DFT results

HSE06 ΔSCF on r2SCAN geometries gives Zn on Ga's site next to interstitial Be in wurtzite GaN (space group P63mc) (charge +1, atom: Be with 3 N at 1.65 to 1.75 Å, 1 Zn at 2.23 Å and 4 Ga at 2.27 to 2.61 Å, part of the defect) (remark: such values missed their lab check, which had only other elements) a core-level Be 1s binding-energy shift (relative to Be on Ga's site at charge -1) of 2.26 eV.

r2SCAN ΔSCF gives B on Si's site next to Be on Si's site in 4H-SiC (space group P63mc) (4H polytype, charge -1, on the Si site with 4 C at 1.89 to 1.90 Å, atom: Be with 3 C at 1.80 Å, part of the defect) (remark: such values missed their lab check, which had only other elements) a core-level Be 1s binding-energy shift (relative to Be on Si's site at charge -2) of 1.03 eV.

r2SCAN ΔSCF predicts that an oxygen divacancy in α-BeO (charge -2, atom: Be with 2 O at 1.76 Å and 4 Be at 2.10 to 2.26 Å, 1.2 Å from the defect) (remark: such values missed their lab check, which had only other elements) has a core-level Be 1s binding-energy shift (relative to the perfect crystal) of -3.81 eV.